| Compound | Symmetry | Functional | Result |
|---|---|---|---|
| HfMn5Ni | I4mm | DFT-r2SCAN | volume 15 Å³ per atom |
| InSbSe3 | #160 | rev-vdW-DF2 | formation energy -0.3 eV per atom |